Simulation summary

crystal & space group & theory & result \\
\hline
Ti$_{4}$SiN$_{2}$S & P-6m2 & DFT (r2SCAN) & electrons per atom (filled shells, S 3p) 4.6; band centre from the Fermi level (filled shells, S 3p) -5.57 eV \\
Ba2AuGa3Ge4 & P-4m2 & DFT (r2SCAN) & electrons per atom (filled shells, Ba 5p) 5.9; band centre from the Fermi level (filled shells, Ba 5p) -13.88 eV; electrons per atom (filled shells, Au 5d) 9.7; band centre from the Fermi level (filled shells, Au 5d) -4.76 eV; electrons per atom (filled shells, Ga 4s) 1.2; band centre from the Fermi level (filled shells, Ga 4s) -6.68 eV \\
NbF5 & C2/m & r2SCAN+rVV10 & electrons per atom (filled shells, Nb 4d) 2.2; band centre from the valence band top (filled shells, Nb 4d) -2.89 eV; electrons per atom (filled shells, F 2p) 5.4; band centre from the valence band top (filled shells, F 2p) -1.43 eV \\
C$_{16}$H$_{40}$As$_{2}$N$_{2}$Se$_{6}$ & P-1 & r2SCAN+rVV10 & electrons per atom (filled shells, C 2p) 3.0; band centre from the valence band top (filled shells, C 2p) -5.95 eV; electrons per atom (filled shells, H 1s) 0.6; band centre from the valence band top (filled shells, H 1s) -5.91 eV; electrons per atom (filled shells, As 4s) 1.8; band centre from the valence band top (filled shells, As 4s) -10.17 eV \\
La2Ir3PtSb4 & P-4m2 & DFT (r2SCAN) & electrons per atom (filled shells, La 5d) 2.2; band centre from the Fermi level (filled shells, La 5d) -2.62 eV; electrons per atom (filled shells, La 4f) 0.2; band centre from the Fermi level (filled shells, La 4f) -1.82 eV; electrons per atom (filled shells, Ir 5d) 8.2; band centre from the Fermi level (filled shells, Ir 5d) -2.89 eV \\
SrY$_{2}$Al$_{9}$ & R-3m & DFT (r2SCAN) & electrons per atom (filled shells, Y 4d) 2.2; band centre from the Fermi level (filled shells, Y 4d) -2.04 eV; electrons per atom (filled shells, Al 3p) 2.2; band centre from the Fermi level (filled shells, Al 3p) -3.54 eV \\
La$_{4}$CoGa & C2/c & DFT (r2SCAN) & electrons per atom (filled shells, La 5d) 2.3; band centre from the Fermi level (filled shells, La 5d) -1.37 eV; electrons per atom (filled shells, La 4f) 0.2; band centre from the Fermi level (filled shells, La 4f) -1.09 eV; electrons per atom (filled shells, Co 3d) 7.9; band centre from the Fermi level (filled shells, Co 3d) -1.76 eV \\
BaZnGa & Imm2 & DFT (r2SCAN) & electrons per atom (filled shells, Ba 5p) 6.0; band centre from the Fermi level (filled shells, Ba 5p) -13.87 eV; electrons per atom (filled shells, Zn 3d) 10; band centre from the Fermi level (filled shells, Zn 3d) -7.37 eV; electrons per atom (filled shells, Ga 4s) 1.6; band centre from the Fermi level (filled shells, Ga 4s) -5.86 eV \\
La$_{6}$YTe$_{8}$ & Fm-3m & r2SCAN+rVV10 & electrons per atom (filled shells, Te 5p) 4.4; band centre from the Fermi level (filled shells, Te 5p) -3.76 eV \\
Rb$_{3}$AgNp$_{2}$O$_{9}$ & P-3m1 & DFT (r2SCAN) & electrons per atom (filled shells, Np 5f) 3.5; band centre from the valence band top (filled shells, Np 5f) -2.70 eV; electrons per atom (filled shells, O 2p) 4.6; band centre from the valence band top (filled shells, O 2p) -2.70 eV \\
Zr$_{5}$Co$_{2}$Cu & I4/mcm & DFT (r2SCAN) & electrons per atom (filled shells, Zr 4d) 3.2; band centre from the Fermi level (filled shells, Zr 4d) -1.98 eV; electrons per atom (filled shells, Co 3d) 7.8; band centre from the Fermi level (filled shells, Co 3d) -2.18 eV; electrons per atom (filled shells, Cu 3d) 9.6; band centre from the Fermi level (filled shells, Cu 3d) -3.47 eV \\
TlInF$_{3}$ & I4/mmm & DFT (r2SCAN) & electrons per atom (filled shells, Tl 6s) 1.8; band centre from the valence band top (filled shells, Tl 6s) -3.21 eV; electrons per atom (filled shells, Tl 6p) 0.5; band centre from the valence band top (filled shells, Tl 6p) -3.91 eV; electrons per atom (filled shells, In 5s) 0.8; band centre from the valence band top (filled shells, In 5s) -3.92 eV \\